Calculated properties

Formula & Space group & Method & CIE 1976 lightness & a* & b* & C*_ab \\
\hline
Ge2Ir2Ta & Pnnm & r2SCAN & 76 & -1 & 0.00 & 1 \\
Pt3Se4 & Fd-3m & r2SCAN & 79 & -5 & 8 & 9 \\
SrAu4ZnAl2 & R-3m & r2SCAN & 86 & 0.00 & 5 & 5 \\
In3Zr & I4/mmm & r2SCAN & 82 & -3 & -2 & 3 \\
Ag3Al5La2 & Ibam & r2SCAN & 77 & -1 & 0.00 & 1 \\
InPdRhZn & Pmmm & r2SCAN & 78 & 1 & 4 & 4 \\
AgLa2Pd3Sn4 & P-4m2 & r2SCAN & 76 & 0.00 & 14 & 14 \\
Ga2MgNiPd4 & P4/mmm & r2SCAN & 82 & 2 & 5 & 5 \\
InRh3Sn2Y3 & Amm2 & r2SCAN & 74 & -1 & -2 & 2 \\
C2Sc3 & R-3m & r2SCAN+rVV10 & 69 & 2 & 0.00 & 2 \\
MgPt3Ti2 & P4/mmm & r2SCAN & 80 & 1 & 8 & 8 \\
YPTe & Pnma & r2SCAN & 71 & 0.00 & -2 & 2 \\
CaIr4Zr & F-43m & r2SCAN & 87 & 0.00 & -2 & 2 \\
BiGe3Pt4Sr2 & P-4m2 & r2SCAN & 79 & -3 & 9 & 9 \\
La2RhTl8 & P4/mmm & r2SCAN & 84 & 1 & 7 & 7 \\
Al16La2Pt9 & Immm & r2SCAN & 76 & 2 & 6 & 6 \\
La3Y & I4/mmm & r2SCAN & 86 & -2 & 1 & 2 \\
AlFe2InRh2Ti2 & P-4m2 & r2SCAN & 76 & -1 & -4 & 4 \\
anti-post-perovskite NPV3 & - & r2SCAN & 83 & 0.00 & 7 & 7 \\
CaInY & P63/mmc & r2SCAN & 77 & 8 & 7 & 10 \\
CuLa2 & Cmcm & r2SCAN & 85 & 0.00 & 7 & 7 \\
LuRu & Pm-3m & r2SCAN & 69 & -4 & 4 & 5 \\
Ag2InSr3 & P4/mmm & r2SCAN & 77 & -7 & 3 & 7 \\
TiCo4Al3 & I4/mmm & r2SCAN & 74 & -2 & -2 & 3 \\
N3Sr3W & P63/m & r2SCAN & 56 & -3 & -3 & 4 \\
Hf3Ir2Si3 & Cmcm & r2SCAN & 73 & 2 & 0.00 & 2 \\
CeScSi-type GeTbTi & - & r2SCAN & 75 & -3 & 8 & 8 \\
Ag2Ga6Mg & P6/mmm & r2SCAN & 95 & 0.00 & 2 & 2 \\
AlRu3Sc2 & Cmmm & r2SCAN & 67 & 7 & -5 & 9 \\
Cu3Pt2Zn8 & C2/m & r2SCAN & 83 & 5 & 11 & 12 \\
Al5Mn2Ta & I4/mmm & r2SCAN & 78 & 2 & 2 & 3 \\
BaMg3Zn2 & C2/m & r2SCAN & 85 & 1 & 0.00 & 1 \\